Computed values

gaseous Ta(NtBu)(NEtMe)3 (name: (tert-butylimido)tris(ethylmethylamido)tantalum (TBTEMT)) was studied in G0W0@ωB97X-D3(BJ)//ωB97X-D3(BJ) (remark: not checked against measurements), where its binding energy of occupied level 31 (counted from the highest, with levels of like energy grouped) equals 27.0 eV.

Within G0W0@ωB97X-D3(BJ)//ωB97X-D3(BJ), gaseous Ni(OH)(iPr-amd) (name: (N,N'-diisopropylacetamidinato)(hydroxo)nickel) (remark: not checked against measurements) is found to have a binding energy of occupied level 31 (counted from the highest, with levels of like energy grouped) of 14.7 eV, a binding energy of occupied level 32 (counted from the highest, with levels of like energy grouped) of 14.8 eV, a binding energy of occupied level 33 (counted from the highest, with levels of like energy grouped) of 15.2 eV, a binding energy of occupied level 34 (counted from the highest, with levels of like energy grouped) of 15.3 eV, a binding energy of occupied level 35 (counted from the highest, with levels of like energy grouped) of 15.4 eV and a binding energy of occupied level 36 (counted from the highest, with levels of like energy grouped) of 15.5 eV.

gaseous Ru(dmae)2 (name: bis(2-dimethylaminoethoxo)ruthenium) was studied in G0W0@ωB97X-D3(BJ)//ωB97X-D3(BJ) (remark: not checked against measurements; a ground state's spin is unsure), where its binding energy of occupied level 31 (counted from the highest, with levels of like energy grouped) equals 23.4 eV, its binding energy of occupied level 32 (counted from the highest, with levels of like energy grouped) equals 28.3 eV and its binding energy of occupied level 33 (counted from the highest, with levels of like energy grouped) equals 29.2 eV.

gaseous Rh(acac)2 (name: bis(acetylacetonato)rhodium) was studied in G0W0@ωB97X-D3(BJ)//ωB97X-D3(BJ) (remark: not checked against measurements), where its binding energy of occupied level 31 (counted from the highest, with levels of like energy grouped) equals 31.3 eV.